Simulation summary

Crystal; Symmetry; Case; Functional; net magnetic moment μ [μB per atom]
Ni4Pd4Fe; C2/m, #12; +2% biaxial strain in (100), no Poisson relaxation; r2SCAN; 0.89